Calculated properties

a free-standing (010) film of 8 cation layers cut from polar orthorhombic (Pca21) HfO2 (polar axis c, with 2 H2O taken up on each face per 26 Å² cell) was studied in one-shot HSE06 on r2SCAN+rVV10 orbitals and geometries (remark: not checked against measurements; sensitive to the arrangement of H; the k-mesh can miss a band edge), where its ionisation energy (mean of both faces) equals 8.05 eV, its electron affinity (mean of both faces) equals 1.74 eV and its calculated band gap (counting any surface states) equals 6.31 eV.
Within r²SCAN, InGaZnO4 (R3m) with Si on 4% of the In sites (4.9×10²⁰ cm⁻³) (crystal with Ga and Zn in separate layers, periodic array of neutral dopants, at the undoped r2SCAN lattice, site symmetry 3m) (remark: not checked against measurements) is found to have a mean nearest-neighbor distance of Si of 1.863 Å, a shortest nearest-neighbor distance of Si of 1.851 Å, a longest nearest-neighbor distance of Si of 1.874 Å, a displacement of Si from the lattice site of 0.01 Å and a mean nearest-neighbor distance of the replaced atom in the undoped host of 2.188 Å.
Within LAK on r2SCAN geometries, an O atom (bonded to 1 In, 1 Ga and 2 Zn; 2.76 Å from the defect) at interstitial H (charge -1; as H on metal; nearest metals Zn at 1.6 Å, Zn at 1.7 Å, Ga at 2.8 Å, Zn at 3.3 Å and Ga at 3.3 Å) in amorphous In-Ga-Zn oxide (In:Ga:Zn = 2:1:2) (remark: such values missed their lab check; a learned potential made the glass; usually not the lowest form at this charge) is found to have a quadrupole coupling C_Q of ¹⁷O of 2.89 MHz.
The recoil ejection of OH from the surface of hydroxylated α-Al2O3(0001), with 15.3 bridging OH per nm² (outward momentum normal to the surface imparted to the entire OH moiety, attached via 2 O–Al bonds with its O lying 0.86 Å beneath the topmost atom, 1.37 nm² simulation cell, 0 K) was studied in r2SCAN molecular dynamics (remark: not checked against measurements; the fragment may still share charge with the slab where its flight was stopped), where its outward kinetic energy left to the OH once it has escaped (estimated after a recoil of 8.56 eV) equals 0.07 eV.
the removal of NC₄H₈ from gaseous InCl₂(NC₄H₈) to leave InCl₂ (ligand: pyrrolidino) was studied in r2SCAN-D4//ωB97X-D3(BJ) (remark: not checked against measurements), where its bond dissociation energy at 0 K equals 2.02 eV.
Ge–O bond rupture in GeH₃-OH on reaction with HCl in aqueous medium (associative mechanism, 3 additional explicit waters, preformed etchant complex at 1 mol/L) was studied in r2SCAN-D4/SMD//B3LYP-D4 (remark: this method missed its lab check; no saddle was found, so a constrained structure stands in for it), where its Gibbs energy of the second transition state relative to the separated reactants (Ge-O breaks, 25 °C) equals 10.8 kJ/mol.
the Σ3 (110) twist grain boundary in fcc Al was studied in RPBE (remark: not checked against measurements; the cut leaves faces that lie above the crystal's plain ones), where its work of separation equals 1.45 J/m².
the surface step (CH₃)₃CNH₂* + O* → CH₃C(CH₂)(CH₃)NH₂* + OH* on the (0001) face of ruthenium was studied in rev-vdW-DF2, where its C-H distance in the transition state (breaking bond) equals 1.44 Å, its H-O distance in the transition state (forming bond) equals 1.22 Å, its magnitude of the transition state's imaginary frequency (rigid slab) equals 1422 cm-1, its net Bader charge on the adsorbate in the transition state equals -0.72 e and its zero-point correction to the forward barrier equals -0.17 eV.
palladium monosilicide (PdSi) [Pnma] (Pd-rich by 0.2 at.%) was studied in PBEsol + transition-state theory with r2SCAN vibrations (remark: the same calculation in r2SCAN missed its lab check on diffusion in compounds; a lower path may exist), where its Arrhenius activation energy at 300 °C of the net-transport (not tracer) diffusivity of Si (along c) equals 1.40 eV, its log10 of the net-transport (not tracer) diffusivity of Si in cm²/s at 100 °C (along c) equals -21.8, its log10 of the net-transport (not tracer) diffusivity of Si in cm²/s at 300 °C (along c) equals -15.2 and its log10 of the net-transport (not tracer) diffusivity of Si in cm²/s at 400 °C (along c) equals -13.4.
Within rev-vdW-DF2, SiO/Mo(110) is found to have a zero-point energy change on adsorption of 0.04 eV, a net Bader charge on the adsorbate of -0.80 e, a work function change on adsorption (one adsorbate per 1.12 nm²) of 0.03 eV and a highest harmonic wavenumber of the adsorbate of 612 cm-1.
calcium-doped R3m InGaZnO₄ with a dopant concentration of 3.1×10²¹ cm⁻³ (25% of the zinc sites) (undoped r2SCAN cell shape and volume, crystal with Ga layers distinct from Zn layers, periodically placed neutral dopants) was studied in r²SCAN (remark: not checked against measurements), where its mean linear lattice strain if the cell were freed equals 0.924 %, its lattice strain along c if the cell were freed equals 1.406 %, its lattice strain perpendicular to c if the cell were freed equals 0.683 %, its linear lattice strain per dopant density equals 3.01 Å³ and its calculated change in the band gap from the dopants' lattice strain alone equals -0.119 eV.
Within HSE06 on r2SCAN+rVV10 geometries, the 180° domain wall on (31-40) in wurtzite InN (an IDB* with a kink every 3½ cells, whose step moves those kinks, at +4% biaxial strain across the polar axis) (remark: not checked against measurements; small changes of the gap are unreliable) is found to have a calculated band gap (of a single domain, on the supercell's k-mesh) of 0.49 eV, a calculated band gap (with the walls, on the supercell's k-mesh) of 0.50 eV, a valence band edge relative to a single domain's of 0.00 eV and a conduction band edge relative to a single domain's of 0.01 eV.